With WC, we obtain for MoCl3 (Pm-3m) an electronic DOS in a window of about ±0.2 eV centered on the Fermi energy of 1.228 states/eV per atom and an average electron speed at the Fermi level of 3.823 10⁵ m/s.
With PBEsol, we obtain for RbIn2TiCl6 (R3) (-0.75% (0001) biaxial strain) an electronic DOS in a window of about ±0.2 eV centered on the Fermi energy of 0.660 states/eV per atom, a spin polarisation of the electronic states near the Fermi level of 100 %, a largest on-site spin moment of 0.873 μB, an E_strained − E_unstrained of 0.213 meV/atom and a ⟨σ_∥⟩ (tension positive) of -0.164 GPa.
Calculations on Heusler UNi2In (+3.6% (001) biaxial strain) with r2SCAN+rVV10 yield an electronic DOS in a window of about ±0.2 eV centered on the Fermi energy of 1.438 states/eV per atom, an average electron speed at the Fermi level of 1.800 10⁵ m/s, an E_strained − E_unstrained of 32.66 meV/atom and a ⟨σ_∥⟩ (tension positive) of 8.640 GPa.
Calculations on YFeC2 (P4/nmm) (on the lattice of LuFeC2) with PBEsol yield an electronic DOS in a window of about ±0.2 eV centered on the Fermi energy of 0.505 states/eV per atom, a spin polarisation of the electronic states near the Fermi level of -40.49 %, a largest on-site spin moment of 0.818 μB, a spin-orbit-induced magnetic anisotropy energy (positive for an easy axis) of 0.003 meV/atom, a magnetocrystalline anisotropy energy per unit volume (positive values favor an easy axis) of 0.038 MJ/m³ and a μ_orb of the most magnetic element of 0.020 μB.
With PBEsol, we obtain for WRu3 (Imm2) (uniaxial [001] strain of -4.5%) an electronic DOS in a window of about ±0.2 eV centered on the Fermi energy of 0.777 states/eV per atom, an average electron speed at the Fermi level of 4.930 10⁵ m/s, an E_strained − E_unstrained of 44.45 meV/atom and an axial stress under uniaxial loading (tensile positive) of -22.74 GPa.
With SOGGA, we obtain for NiPtAgCuGa4 (Pmm2) (with the lattice vectors of NiPtAgCuAl4) an electronic DOS in a window of about ±0.2 eV centered on the Fermi energy of 0.318 states/eV per atom.
Calculations on MoPt (Pmma) (+1% uniaxial strain along [100], other dimensions held) with WC yield an electronic DOS in a window of about ±0.2 eV centered on the Fermi energy of 0.751 states/eV per atom and an average electron speed at the Fermi level of 3.683 10⁵ m/s.
With HSE06, we obtain for Co3Si (P6_3/mmc) (uniaxial [1-100] strain of -1.5%) an electronic DOS in a window of about ±0.2 eV centered on the Fermi energy of 0.477 states/eV per atom, an E_strained − E_unstrained of 2.923 meV/atom and an axial stress under uniaxial loading (tensile positive) of -6.406 GPa.
With r²SCAN, we obtain for ZrTi2NbN4 (R3m) an electronic DOS in a window of about ±0.2 eV centered on the Fermi energy of 0.428 states/eV per atom.
With r²SCAN, we obtain for PtNiCu3Al5 (P4mm) an electronic DOS in a window of about ±0.2 eV centered on the Fermi energy of 0.218 states/eV per atom, an elastic constant C11 of 189.2 GPa, an elastic constant C12 of 121.1 GPa, an elastic constant C13 of 146.3 GPa and an elastic constant C44 of 111.3 GPa.
With HSE12, we obtain for PtV2S6 (C2/m) (uniaxial [010] strain of +2%) an electronic DOS in a window of about ±0.2 eV centered on the Fermi energy of 0.116 states/eV per atom.
With LDA, we obtain for LaP (Fm-3m) (with the lattice vectors of AmP) an electronic DOS in a window of about ±0.2 eV centered on the Fermi energy of 0.174 states/eV per atom and an average electron speed at the Fermi level of 3.898 10⁵ m/s.
Calculations on Pd3Ag2 (P4/mmm) (+2% biaxial strain in the (001) plane) with AM05 (remark: doubtful) yield an electronic DOS in a window of about ±0.2 eV centered on the Fermi energy of 0.895 states/eV per atom.
Calculations on rock salt ZnTe (Fm-3m) with N12-SX yield an electronic DOS in a window of about ±0.2 eV centered on the Fermi energy of 0.374 states/eV per atom and an average electron speed at the Fermi level of 7.303 10⁵ m/s.
Calculations on YTaGa (P4/nmm) with HSE06 yield an electronic DOS in a window of about ±0.2 eV centered on the Fermi energy of 0.363 states/eV per atom.
With HSE06, we obtain for Sc3Pd2In4 (P-6) an electronic DOS in a window of about ±0.2 eV centered on the Fermi energy of 0.235 states/eV per atom.